Formula & Space group & System & Method & Remark & Result \\
\hline
Ti4Nb3VN8 & Cm & substitutional zirconium on the titanium site (site 3 of 4), 1/12 substitution & r2SCAN+SOC & - & near-Fermi-level density of states (DOS, window half-width ≈ 0.4 eV) 0.423 states/eV per atom \\
CaRhAsF & P4/nmm & neutral arsenic vacancy, cell size N_atoms = 32 & HSE12 & - & near-Fermi-level density of states (DOS, window half-width ≈ 0.4 eV) 0.191 states/eV per atom \\
T′-La2CuO4 & I4/mmm & substitutional bromine on the oxygen site (4-fold site), 12.5% Br doping & HSE12s & - & near-Fermi-level density of states (DOS, window half-width ≈ 0.4 eV) 0.177 states/eV per atom \\
In3GaN2As2 & Cm & neutral indium vacancy (next to 1 N), relative to the pure elements, supercell of 48 atoms & N12 & doubtful: it includes the strain energy of another functional's geometry & E_form 2.23 eV \\